Simulation summary

- zinc-blende AsGa (space group F-43m), As_Ga–H_i, M_tot = 0 μ_B at q = +1, M_tot = 1 μ_B at q = 0, metastable state at q = +1: DFT-r2SCAN (remark: one charge is never the lowest (negative U); such energies were too low in their lab check) vertical emission energy if radiative (electron capture at charge +1) 0.44 eV, vertical photoionization energy (electron release from charge 0) 0.66 eV, vertical emission energy if radiative (hole capture at charge 0) 0.30 eV, vertical photoionization energy (hole release from charge +1) 0.51 eV
- non-crystalline In-Ga oxide of metal composition In:Ga = 1:2, Ga atom (bonded to 5 O at 1.91 to 2.03 Å), pristine, quenched model 4: r²SCAN with semicore states (remark: such values missed their lab check; a learned potential made the glass) quadrupole coupling C_Q of ⁷¹Ga -14.9 MHz
- C interstitial near the 4H-SiC(11-20)/nitrided SiO2 interface, in 4H-SiC at 0.9 Å from interface 2, charge-dependent bonding: 1 C + 2 Si (+2), 4 Si (-2): DFT-HSE06 (remark: one site in one model; the defect moves or rebonds away from this site; not converged with the cell's size; this method missed its lab check) transition level above valence band of 4H-SiC (0/-2) 2.24 eV, transition level below conduction band of 4H-SiC (0/-2) 0.90 eV, transition level above valence band of amorphous SiO2 (0/-2) 4.83 eV, transition level below conduction band of amorphous SiO2 (0/-2) 2.64 eV
- (101)-oriented α-cristobalite SiO2 with 4.9 × 10¹⁴ surface F atoms/cm², Zr atom (in C6H18N3Zr; bonded to 3 N, and to F and O of the surface) of reacted Zr(NMe2)4 (split into C6H18FN3Zr (with F from the slab, on O and Si) and C2H6N (on Si)), surface concentration Γ = 0.61 nm⁻²: r²SCAN ΔSCF on r²SCAN+rVV10 geometries (remark: not checked against measurements; other products may be lower; less sure for a transition metal in a compound) core-level Zr 3d5/2 binding-energy shift (relative to Zr bonded to 4 N in gaseous Zr(NMe2)4) 2.29 eV, initial-state part of the Zr 3d5/2 shift (relative to Zr bonded to 4 N in gaseous Zr(NMe2)4) 2.68 eV, final-state (screening) part of the Zr 3d5/2 shift (relative to Zr bonded to 4 N in gaseous Zr(NMe2)4) -0.39 eV
- (Zn, W)-codoped t-Hf0.5Zr0.5O2 (P42/nmc) with dopants on 6.25% and 6.25% of cation sites, respectively, 0 GPa, Hf14Zr14Zn2W2O64 quasirandom supercell, single configuration: DFT (LDA) (remark: the same calculation in r2SCAN+rVV10 missed its lab check) energy relative to the polar Pca21 phase 23.4 meV per formula unit
- a-Zr2Al2O7, reaction Zr-O + HBr → Zr-Br + H-O of one molecule with one Zr-O bond, attack at the Zr of one ZrO8 unit, on a typical 2.17 Å bond whose leaving O is linked to 1 Al and 2 Zr at 97° and 112° to it: PBE0-D3(BJ) on r²SCAN+rVV10 geometries (remark: a learned potential made the glass) computed gap of the cell at Γ (before the molecule comes) 6.10 eV
- bare (-111) surface of monoclinic HfO2, surface Hf atom (bonded to 6 O, and to O of the adsorbate; 1.4 Å below the adsorbate-free surface's top heavy atom; one of 2 alike) beside reacted EtCOOH (split into C3H5O2 (on Hf) and H (on O)), surface concentration Γ = 0.76 nm⁻²: HSE06 ΔSCF on r²SCAN+rVV10 geometries (remark: its lab check passed, but had no case like this; other products may be lower; less sure for a transition metal in a compound) core-level Hf 4f7/2 binding-energy shift (relative to the substrate's own line) 0.01 eV
- bilayer of SnSSe (Se-Sn-S from the bottom) on SnSSe (S-Sn-Se from the bottom) in AbC BcA stacking, stacking listed bottom to top, anions in uppercase: DFT (LDA) (remark: not checked against measurements) valence band maximum relative to the vacuum above -6.369 eV, conduction band minimum relative to the vacuum above -5.875 eV
- o-ZrO2 (Pca2₁, polar), (101)-oriented film, 0% biaxial strain: r²SCAN+rVV10 mean in-plane stress (positive if tensile) -0.1 GPa
- periclase (MgO), B_Mg–Sc_Mg, in the q = 0 charge state: DFT-r2SCAN Bader charge of O (one atom 3.5 Å from the defect's centre) -1.64 e, Bader charge of Mg (one atom 3.6 Å from the defect's centre) 1.66 e, Bader charge of O (one atom 3.6 Å from the defect's centre) -1.64 e, Bader charge of Mg (mean over 2 atoms 3.7 Å from the defect's centre) 1.67 e
- Ge(111):H (1 H per top Ge), etch step (*Ge)GeH2(OH) + H2O(g) → *GeH + GeH2(OH)2(g) (H2O breaking the last Ge-Ge back bond), cell area 1.25 nm²: r²SCAN+rVV10 (remark: not checked against measurements) adsorption energy before reaction (negative if bound) -0.36 eV, reaction energy (from the separated reactants to the separated products) 0.28 eV, reaction energy (from the separated reactants to the adsorbed products, before desorption) 0.09 eV, desorption energy of the gaseous product 0.19 eV
- alpha-Al2O3 (space group R-3c), Ni_i defect, charge -1, spin 1/2, about C1 symmetry, nucleus: Al with 5 O at 1.83 to 2.07 Å and 1 Ni at 2.28 Å, 2.28 Å from the atom with the most spin: DD-PBE0 on HSE06 geometries (remark: this charge is never the stable one) quadrupole coupling eQVzz/h of ²⁷Al -11.8 MHz, net spin on the atom (in its Voronoi cell) 0.133 electrons
- the reaction HI* → H* + I* on Si-terminated tetragonal MoSi2(112) precovered with 14.5 O per nm², 1.24 nm² cell: RPBE//rev-vdW-DF2 (remark: not checked against measurements; the surface itself rearranges; an adsorbed state may be short-lived; the layer rearranges into a lower form than its reference; the layer has a lower arrangement that the search missed; may include a further rebuilding of the surface) reaction energy (each species adsorbed separately) -2.53 eV
- HCO on Ru(0001) with 11.8 preadsorbed F atoms per nm², supercell area of 1.02 nm²: rev-vdW-DF2 (remark: this method missed its lab check on clean surfaces) formation energy (against CH4(g), H2O(g) and H2(g)) 2.06 eV
- bare Mo(110) surface, ordered monolayer of the alcohol C10H5F17O (R-OH → RO* + ½ H2, R = 1H,1H,2H,2H-perfluorodecyl): optB88-vdW on rev-vdW-DF2 geometries (remark: not checked against measurements; a small difference, which magnifies errors) reaction energy per added molecule (on going from 2.38 to 2.86 per nm², negative if favourable) -3.3 eV, reaction energy per added molecule (on going from 2.86 to 3.58 per nm², negative if favourable) -2.8 eV
- AlN (space group P6_3mc), ordered alloy with Si substituting for 1 of 8 N atoms, B4 parent lattice, cell formula Al8N7Si, cell symmetry P3m1, total charge 0, tensile axis [0001], uniaxial stress conditions: DFT-r2SCAN volume change (at 10.6% tensile strain) 7.1 %, volume change (at 11.2% tensile strain) 7.6 %
- bond scission step SiH3N(C(CH3)(NCH(CH3)2))(CH(CH3)2)(a) → SiH2N(C(CH3)(NCH(CH3)2))(CH(CH3)2)(a) + H(a) on the Co(0001) facet: rev-vdW-DF2 (remark: not checked against measurements; a lower, chelated state may have been missed) reaction energy (each species adsorbed separately) -2.38 eV
- the reactant complex of the gas-phase protolysis PtF6 + (CH3)2NNH2 → Pt(CH3N(CH3)NH)F5 + HF, triplet: ωB97X-D3(BJ) entropy at 298 K and 1 bar relative to the separated reactants -127.4 J/(mol K), total Hirshfeld charge on the first reactant's atoms -0.69 e, net spin population on the first reactant's atoms 1.01
- Si(111), with one OH on each top Si atom, ordered monolayer of the aminosilane C12H29NSi (O-H* + R-SiMe2(NMe2) → O-SiMe2R* + HNMe2, R = octyl), molecules packed at 3.13 per nm², 2 to a cell: rev-vdW-DF2 (remark: this kind of calculation missed its lab check; includes a rearrangement of the surface) monolayer thickness (from the uncoated surface's top atom to the molecules', not counting H) 9.7 Å
- bixbyite In2O3, Tc_In defect, at the In site with 6 O neighbors (average distance 2.19 Å), spin moment 1 μB in the +3 charge state and 2 μB in the +2 charge state: HISS (remark: such values missed their lab check) vertical emission energy if radiative (electron capture at charge +3) 1.40 eV
- reaction cyclo[CH2CH2CHCHCH]* → CpH* + H* on Al-terminated D023-ZrAl3(110): optB88-vdW//rev-vdW-DF2 (remark: not checked against measurements) reaction energy (each species adsorbed separately) 0.25 eV
- SiO2 on Si(110), Si dangling bond (backed by three Si, a centre of the Pb family) with added F near the interface, 0.9 Å into the Si from interface 2: HISS (remark: one site in one model; the site was built around H, so may be tight; a lower structure may be missing; not checked against measurements) passivation reaction energy (negative if exothermic) exchanging atoms with F2 molecules (Fermi level at mid-gap of Si) -4.76 eV, passivation reaction energy (negative if exothermic) from HF, releasing 1/2 H2 (Fermi level at mid-gap of Si) -1.72 eV
- clean Cu(111) surface, I atom (bonded to 3 Cu of the surface; one of 2 alike) of reacted BI3 (split into BI (on Cu) and 2 × I (on Cu)), surface concentration Γ = 1.14 nm⁻²: r²SCAN+rVV10 (remark: other products may be lower) shortest bond length I-Cu (to the surface) 2.64 Å, longest bond length I-Cu (to the surface) 2.70 Å, height above the adsorbate-free surface's top heavy atom 2.2 Å
- amorphous GeO2, one NH3 molecule, at one cell's lowest site, centred 2.58 Å from the nearest atom of the undisturbed glass, closest contact N to Ge 2.02 Å: rev-vdW-DF2 on r²SCAN+rVV10 geometries (remark: not checked against measurements; a learned potential made the glass) solution energy (from the free gas, negative if bound) -1.77 eV